bare Cu(111), C atom (bonded to 3 H and C; one of 2 alike) of intact adsorbed SiH3(NEt2), coverage 1.14 per nm² by r2SCAN on r2SCAN+rVV10 geometries (remark: the hole is probably overscreened in this small cell) → QTAIM charge of C in the presence of the core hole, including the hole's charge -1.13 e, gain in QTAIM electron population of the adsorbate due to the core hole (exaggerates the charge transfer) 0.47
bare (-111) surface of monoclinic HfO2, C atom (bonded to 3 H and N; C-N 1.43 Å) of intact adsorbed Ta(NMe2)5, coverage 0.76 per nm² by r2SCAN on r2SCAN+rVV10 geometries (remark: partly dissociated, with a bond stretched by over 18%) → ground-state partial charge on C from Bader analysis 0.44 e, QTAIM charge of C in the presence of the core hole, including the hole's charge -0.73 e, gain in QTAIM electron population of the adsorbate due to the core hole (exaggerates the charge transfer) 0.14
beta-Si3N4 (0001) (clean surface), C atom (in C6H18N3Ti; bonded to 3 H and N; one of 6 alike) of reacted Ti(NMe2)4 (split into C6H18N3Ti (on N and Si) and C2H6N (on Si)), coverage 0.67 per nm² by r2SCAN on r2SCAN+rVV10 geometries (remark: the surface is metastable, as it has a lower form; other products may be lower) → ground-state partial charge on C from Bader analysis 0.28 e, QTAIM charge of C in the presence of the core hole, including the hole's charge -0.81 e, gain in QTAIM electron population of the adsorbate due to the core hole (exaggerates the charge transfer) 0.19, CLS_max − CLS_min for C 1s over like atoms (initial state) 0.67 eV
clean (100) surface of germanium with p(2×2) ordering of buckled dimers, C atom (in C9H17N2Zr; bonded to H, 2 C and Zr; one of 5 alike) of the adsorbed product of the step ZrCp(NMe2)3 → Zr(C5H5)(NMe2)2* + NMe2*, coverage 0.78 per nm² by r2SCAN on r2SCAN+rVV10 geometries (remark: the product may have lower forms) → ground-state partial charge on C from Bader analysis -0.13 e, CLS_max − CLS_min for C 1s over like atoms (initial state) 0.11 eV
low-cristobalite SiO2 (101) facet terminated by single silanols at 4.9/nm², C atom (in C4H10AlO3; bonded to 2 H, O and C) of the adsorbed product of the step O-AlEt2* + O3 → O-AlEt(OOOEt)* (earlier: AlEt3 monomer binds at O-H and loses Et as C2H6), coverage 0.61 per nm² by r2SCAN on r2SCAN+rVV10 geometries (remark: the product may have lower forms) → ground-state partial charge on C from Bader analysis 0.45 e, QTAIM charge of C in the presence of the core hole, including the hole's charge -0.63 e, gain in QTAIM electron population of the adsorbate due to the core hole (exaggerates the charge transfer) 0.07
β-Ga2O3, Zn on the Ga site adjacent to C on the O site, charge +3, on the O site with 3 Ga at 1.84 to 1.94 Å and the Ga site with 4 O at 1.84 to 1.87 Å, atom: C with 3 O at 1.28 to 1.31 Å, part of the defect by DFT-r2SCAN → ground-state q_Bader(C) 2.31 e
adsorbate-free Mo(110), C atom (bonded to H and 2 C, and to 2 Mo of the surface; one of 2 alike) of intact adsorbed RuCp2, coverage 0.89 per nm² by r2SCAN on r2SCAN+rVV10 geometries (remark: partly dissociated, with a bond stretched by over 18%) → ground-state partial charge on C from Bader analysis -0.37 e, QTAIM charge of C in the presence of the core hole, including the hole's charge -1.15 e, gain in QTAIM electron population of the adsorbate due to the core hole (exaggerates the charge transfer) 0.86, CLS_max − CLS_min for C 1s over like atoms (initial state) 0.26 eV
a-InGaZnO4 functionalized with OH at 6.9 groups/nm², C atom (in C6H17HfN2O; bonded to 2 H, N and C; C-N 1.46 Å, C-C 1.53 Å) of the adsorbed product of the step O-Hf(NEtMe)3* + H2O → O-Hf(NEtMe)2(OH)* + HNEtMe (earlier: Hf(NEtMe)4 binds at O-H and loses NEtMe as HNEtMe), coverage 0.86 per nm² by r2SCAN on r2SCAN+rVV10 geometries (remark: one small patch, and a learned potential made the glass; the surface is metastable, as it has a lower form; the product may have lower forms) → ground-state partial charge on C from Bader analysis 0.42 e, QTAIM charge of C in the presence of the core hole, including the hole's charge -0.70 e, gain in QTAIM electron population of the adsorbate due to the core hole (exaggerates the charge transfer) 0.14
hydroxylated hexagonal La2O3(0001), with 10.0 OH per nm², C atom (bonded to 2 O and C, and to O of the surface) of intact adsorbed acetic acid, coverage 0.83 per nm² by r2SCAN on r2SCAN+rVV10 geometries (remark: one of several forms of this termination; the surface is metastable, as it has a lower form; at best metastable, as a reacted form is lower; a bond of the surface opens) → ground-state partial charge on C from Bader analysis 1.64 e
adsorbate-free Ir(111), C atom (in C2H5N; bonded to 3 H and N) of the adsorbed product of the step NMe2* → MeN=CH2* + H* (earlier: NMe2 is adsorbed alone), coverage 0.98 per nm² by r2SCAN on r2SCAN+rVV10 geometries (remark: the product may have lower forms) → ground-state partial charge on C from Bader analysis 0.29 e, QTAIM charge of C in the presence of the core hole, including the hole's charge -0.80 e, gain in QTAIM electron population of the adsorbate due to the core hole (exaggerates the charge transfer) 0.57
clean AlN(10-10) slab, C atom (in C12H10Co2O6; bonded to O and Co, and to N of the surface; one of 2 alike) of reacted dicobalt hexacarbonyl tert-butylacetylene (rearranged), coverage 0.59 per nm² by r2SCAN on r2SCAN+rVV10 geometries (remark: other products may be lower; less sure, as electrons probably drifted into a level that the hole pulls down) → QTAIM charge of C in the presence of the core hole, including the hole's charge 0.16 e, gain in QTAIM electron population of the adsorbate due to the core hole (exaggerates the charge transfer) 0.98
H/Si0.5Ge0.5(100)-(2×1) with two H per dimer, one on each atom, C atom (in C2H2; bonded to H and C, and to Si of the surface) of reacted C2H2 (inserted into a surface Ge-Si bond), coverage 0.82 per nm² by r2SCAN on r2SCAN+rVV10 geometries (remark: one random arrangement of the alloy; other products may be lower) → ground-state partial charge on C from Bader analysis -0.74 e
clean (100) surface of silicon with p(2×2) ordering of buckled dimers, C atom (in C4H10N; bonded to 3 H and C; one of 2 alike) of reacted SiH2(NEt2)2 (split into C4H12NSi (on Si) and C4H10N (on Si)), coverage 0.42 per nm² by r2SCAN on r2SCAN+rVV10 geometries (remark: other products may be lower) → ground-state partial charge on C from Bader analysis -0.04 e, QTAIM charge of C in the presence of the core hole, including the hole's charge -1.09 e, gain in QTAIM electron population of the adsorbate due to the core hole (exaggerates the charge transfer) 0.19, CLS_max − CLS_min for C 1s over like atoms (initial state) 0.23 eV
O(2×2)/Ru(0001) surface with hcp-site O at 1/4 ML coverage, C atom (in CH3; bonded to 3 H, and to Ru of the surface) of the adsorbed product of the step InMe3 → InMe2* + Me*, coverage 0.99 per nm² by r2SCAN on r2SCAN+rVV10 geometries (remark: the product may have lower forms) → ground-state partial charge on C from Bader analysis -0.30 e, QTAIM charge of C in the presence of the core hole, including the hole's charge -1.14 e, gain in QTAIM electron population of the adsorbate due to the core hole (exaggerates the charge transfer) 0.60
4H-SiC [P63mc], interstitial N next to interstitial N, 4H polytype, charge -2, on the C site with 4 Si at 1.88 to 1.90 Å, atom: C with 2 N at 1.44 Å and 2 Si at 1.82 Å, 1.4 Å from the defect by DFT-r2SCAN → ground-state q_Bader(C) -0.59 e, defect-induced change in the Bader charge on carbon 2.14 e
hydroxylated monoclinic ZrO2(-111), with 4.5 bridging OH per nm², C atom (bonded to 2 C and F) of intact adsorbed hexafluorobutadiene, coverage 0.75 per nm² by r2SCAN on r2SCAN+rVV10 geometries → ground-state partial charge on C from Bader analysis 0.74 e, QTAIM charge of C in the presence of the core hole, including the hole's charge -0.59 e, gain in QTAIM electron population of the adsorbate due to the core hole (exaggerates the charge transfer) 0.21
bare W(110), C atom (in C5H7O2; bonded to H and 2 C, and to W of the surface) of the adsorbed product of the step Cu(acac)2 → Cu(acac)* + acac*, coverage 0.88 per nm² by r2SCAN on r2SCAN+rVV10 geometries (remark: the product may have lower forms) → ground-state partial charge on C from Bader analysis -0.21 e, QTAIM charge of C in the presence of the core hole, including the hole's charge -1.25 e, gain in QTAIM electron population of the adsorbate due to the core hole (exaggerates the charge transfer) 0.88
adsorbate-free cubic-phase TaN(100) with structural distortion, C atom (bonded to 3 H and N; C-N 1.45 Å) of intact adsorbed Sn(NMe2)4, coverage 0.65 per nm² by r2SCAN on r2SCAN+rVV10 geometries (remark: the thin slab distorts; the surface is metastable, as it has a lower form; at best metastable, as a reacted form is lower) → ground-state partial charge on C from Bader analysis 0.36 e
hydroxylated anatase TiO2(001) surface (4.7 terminal OH/nm²), C atom (bonded to 2 H, O and C) of intact adsorbed BuOH, coverage 0.78 per nm² by r2SCAN on r2SCAN+rVV10 geometries (remark: the real surface's full reconstruction is left out) → ground-state partial charge on C from Bader analysis 0.41 e, QTAIM charge of C in the presence of the core hole, including the hole's charge -0.57 e, gain in QTAIM electron population of the adsorbate due to the core hole (exaggerates the charge transfer) 0.13